Simulation summary

Formula & Symmetry & Case & Functional & Remark & Result \\
\hline
rhombohedral ZrNb₃O₆ & No. 148 & - & r2SCAN & - & volume per atom 14.1 Å³ per atom \\
monoclinic KHS & No. 11 & - & vdW-DF3-opt1 & - & calculated minimum direct band gap 3.277 eV \\
SnB2TiO6 & R-3 & -1.6% biaxial strain in the (11-20) plane & r2SCAN & - & volume per atom 10.9 Å³ per atom \\
MgZrNi2 & Fm-3m & +0.75% shear strain between [001] and [110] & EV93 & - & electronic DOS in a window of about ±0.2 eV centered on the Fermi energy 0.745 states/eV per atom; average Fermi velocity 4.416 10⁵ m/s \\
rhombohedral SrCu₂Ge & No. 166 & - & PBEsol & without LO-TO splitting & top zone-centre optical mode 229 cm⁻¹ \\
tetragonal MgTiZr₂C & No. 123 & lattice fixed to that of MgScZr₂C & HSE06 & - & calculated band gap 0.00 eV \\
VNb4 & R-3m & - & PET-OMAD-S (machine-learned potential) & - & volume per atom 16.7 Å³ per atom \\
orthorhombic ordered Sc₀.₂₅Al₀.₅Ga₀.₂₅N & No. 25 & lattice fixed to that of YAl₂GaN₄ & PBEsol & - & lowest zone-centre optic mode frequency (negative when imaginary) 157.7 cm⁻¹; direction-averaged optical dielectric constant 5.798; n_avg (long-wavelength limit, mean over directions) 2.408 \\